TaWSi4, (010) slab, thickness ≈ 8 Å, indexed as {001} in the underlying tetragonal cell; LDA; vacuum work function: 4.4 eV
GaAlNAs (P3m1), (11-20) surface plane, 5.4 Å thick film; optB88-vdW; ionisation energy: 5.3 eV
Al (Fm-3m), (111) surface, 21.0 Å film; PET-OMAD-S (machine-learned potential); surface energy γ: 0.9 J/m²; vs measured: Al (Fm-3m): mean surface energy = 1.14 J/m² (at 23-32% of melting temperature, possibly oxidized surface, void annealing)
TaNbP2 (Pc); r²SCAN; excess enthalpy over a mechanical mixture of I41md NbP and I41md TaP: -1.637 meV atom⁻¹
cobalt (Co), (001) slab, ~14 Å thick; LDA (VWN); electronic DOS in a window of about ±0.2 eV centered on the Fermi energy: 1.218 states/eV per atom; spin polarisation in the vicinity of the Fermi level: -71.88 %; largest on-site spin moment: 1.794 Bohr magnetons
hcp silver (P63/mmc), neutral monovacancy (Vac_Ag), 36-atom supercell; GGA-PBEsol; avg. 1NN radial relaxation around the defect (+ outward, − inward): -0.026 Å; maximum atomic displacement in the host lattice: 0.028 Å
RuNiAl4 (R-3m), (11-20) surface plane, 4.0 Å thick film; GGA-PBEsol; surface energy γ: 1.6 J/m²
aluminium chloride (AlCl3) (C2/m), 2D sheet, 1L; PBE+D3(BJ); CBM depth below vacuum: 2.4 eV
rammelsbergite (nickel diarsenide) (Pnnm), (100) surface plane, 7.1 Å thick film; GGA-PBE; vacuum work function: 4.8 eV
Fe2AsCl (P4mm); PBE+D3(BJ); formation enthalpy: -0.1 eV/atom
HfPdSi (Pnma), (001) surface plane, 11.3 Å thick film; GGA-PBEsol; surface energy γ: 2.6 J/m²
Mg2CdZnTe4 (P3m1), Al substituting for Cd, 1 in 4; WC (remark: doubtful: it includes the strain energy of another functional's geometry); energy of substitution: 1.0 eV
CoMn (Pm-3m), (110) surface plane, 7.9 Å thick film; GGA-PBEsol; vacuum work function: 4.8 eV
monoclinic CoGe (C2/m), (100) surface, 11.4 Å film; SevenNet-l3i5 (machine-learned potential); surface energy γ: 1.6 J/m²
AlInGa2O6 (R3), neutral O vacancy (site 1 of 2), 40-atom cell, from the pure elements; SevenNet-0+D3(BJ) (machine-learned potential); E_form: 4.4 eV
MgZn3O4 (P-43m), neutral magnesium vacancy defect (Vac_Mg), 32-atom supercell; GGA-PBE; net spin magnetic moment per cell: 2 Bohr magnetons; largest on-site spin moment: 0.240 Bohr magnetons
FeB-type hafnium monosilicide, (001) surface plane, 7.8 Å thick film; LDA; electronic DOS in a window of about ±0.2 eV centered on the Fermi energy: 0.789 states/eV per atom
hcp Rh (P63/mmc), (0001) surface, 6.6 Å film; revPBE; electronic DOS in a window of about ±0.2 eV centered on the Fermi energy: 2.308 states/eV per atom
Ge2SSe, sheet; revPBE; calculated largest energy gap near the Fermi level: 1.100 eV; calculated energy separation between the highest filled and lowest empty states: 1.100 eV
Bi3SbSeSTe4, neutral Sb-on-Bi antisite (next to 1 Se and 5 Te) in a sheet, 20-atom cell; GGA-PBEsol; out-of-plane distance between the outermost atoms: 7.414 Å; avg. 1NN radial relaxation around the defect (+ outward, − inward): -0.055 Å; maximum atomic displacement in the host lattice: 0.082 Å
CrSeTe (P3m1), 2D sheet, 1L; GGA-PBEsol (remark: doubtful); vacuum work function: 5.0 eV
SnSiGe2 (R3m), (11-20) surface plane, slab thickness 6.2 Å, H-passivated; WC; ionisation energy: 4.7 eV
Zn3SeTe2 (I-4m2), neutral tellurium-on-selenium antisite (Te_Se), 30-atom cell, μi = μi(pure element); MACE-MPA-0 (machine-learned potential); E_form: 0.3 eV
Na2Ti2Sb2O (I4/mmm), Mg substituting for Na, 25% Mg; vdW-DF-C09; electronic DOS in a window of about ±0.4 eV centered on the Fermi energy: 0.500 states/eV per atom
CuPt-ordered InGaP2 (R3m), (11-20) surface, 4.1 Å film; PBE0@PBE; CBM depth below vacuum: 3.0 eV
NbSn2 (Fddd); PET-MAD-S 1.6 (machine-learned potential); formation enthalpy: -0.1 eV/atom
Li2TaNbO6 (R-3), (11-20) surface plane, 7.7 Å thick film; r²SCAN; CBM depth below vacuum: 4.0 eV
Hg2SSe (P3m1), (11-20) surface plane, 6.4 Å thick film; GGA-PBE (remark: doubtful: it includes the strain energy of another functional's geometry); surface energy γ: 0.2 J/m²
Lu2Si4TaNbO16 (P-4m2); GGA-PBEsol; calculated band gap: 2.8 eV
zinc chloride (ZnCl2) (R-3m), 2D sheet, thickness of 3 layers; GLLB-SC; calculated min. direct gap: 6.947 eV
Bi2Cl5F (I4/mmm); GGA-PBEsol; directional harmonic mean hole mass ⟨1/mh*⟩⁻¹: 0.110 m_e; arithmetic mean of the Voigt and Reuss shear moduli: 15.78 GPa; E_Hill: 41.82 GPa; max. Γ phonon freq. (computed cell): 361.0 cm⁻¹; Poisson's ratio (Voigt–Reuss–Hill average): 0.325
Al2NP (R3m), (11-20) surface plane, 3.4 Å thick film; GGA-PBEsol; ionisation energy: 5.8 eV